Task: estimate the r²SCAN ΔSCF result for a Ga atom (neighbours O at 1.86, 1.87 and 1.93 Å; H at 1.53 Å; nearest metal Ga at 2.81 Å; 1.53 Å from the defect) at interstitial H (charge -1; as H on metal; nearest metals Ga at 1.5 Å, Zn at 2.2 Å, Ga at 2.7 Å, Ga at 3.0 Å and Ga at 3.3 Å) in amorphous gallium-zinc oxide (5:1 Ga:Zn) (remark: not checked against measurements; a learned potential made the glass; usually not the lowest form at this charge; includes a lasting rearrangement of the glass; without the cell's charged background, about 0.2 eV higher per unit of positive charge).
Answer: core-level Ga 2p binding-energy shift (relative to its element's mean in the defect-free film) 0.01 eV